DFT results

At the ωB97M-V/C-PCM//B3LYP-D4 level, Si–Si bond cleavage in the SiGe cluster model SiF3-Si(SiH3)2GeH3 by HF2⁻ in aqueous solution (3 further explicit waters, etchant at 1 mol/L, associative path) (remark: this method missed its lab check; the change with temperature is unreliable) shows a per-bond log10 TST rate (rate in s⁻¹) for 1 M etchant at T = 80 °C of 6.6. At the LC-ωPBE-D3(BJ)/SMD//B3LYP-D4 level, the aqueous cleavage of the Si-O bond of Si(CH3)F2-OSiH3 (a cluster model of a low-k organosilicate) by acid hydrolysis with H3O⁺ (3 further explicit waters, etchant at 1 mol/L, associative path) (remark: this method missed its lab check; the change with temperature is unreliable; probably too high, as the hydronium must stay beside the bond) shows a per-bond log10 TST rate (rate in s⁻¹) for 1 M etchant at T = 80 °C of -3.1 and a per-bond log10 TST rate (rate in s⁻¹) for 1 M etchant at T = 160 °C of -2.1. According to LC-ωPBE-D3(BJ)/SMD//B3LYP-D4, OH⁻-induced cleavage of the Si-C bond of SiF3-C6H5 in water (cluster model of an as-deposited or plasma-treated low-k film) (3 further explicit waters, etchant at 1 mol/L, associative path) (remark: this method missed its lab check; the change with temperature is unreliable) has a per-bond log10 TST rate (rate in s⁻¹) for 1 M etchant at T = 80 °C of -7.3. At the r2SCAN-D4/SMD//B3LYP-D4 level, the aqueous-phase oxidation of Cd(OH)(H2O)2-TeH (a model cluster for CdTe) with Br2 at the Cd-Te bond (3 further explicit waters, etchant at 1 mol/L, multistep oxidation) (remark: this method missed its lab check; the change with temperature is unreliable; rough, as its top isn't a saddle; the metal has fewer neighbors than in many solids, so may react far more easily than its film; the metal may hold too few waters; ωB97M-V's barriers on metals are below measured ones) shows a per-bond log10 TST rate (rate in s⁻¹) for 1 M etchant at T = 80 °C of 10.0.